* Al$_{2}$O$_{3}$ on arsenic-terminated (001) In$_{0.5}$Ga$_{0.5}$As, As atom (bonded to 1 Ga at 2.45 Å, 1 Al at 2.66 Å and 1 In at 2.67 Å; 1.6 Å from the defect's centre; 0.7 Å into the In0.5Ga0.5As from the interface) at an As dangling bond (backed by one Al, one Ga and one In) with added F (charge -1; spin moment 1 μB; 0.3 Å into the In0.5Ga0.5As from the interface) in a stack: HSE06 ΔSCF (remark: atoms' shifts narrowly missed their lab check; one small model of the interface; the alloy is an ordered stand-in; the mean of any spin-split line; the passivant doesn't stay bonded at the defect; the defect has rebonded away from its first site) shift in the arsenic 3d core-electron binding energy from its mean inside the pristine In$_{0.5}$Ga$_{0.5}$As -0.71 eV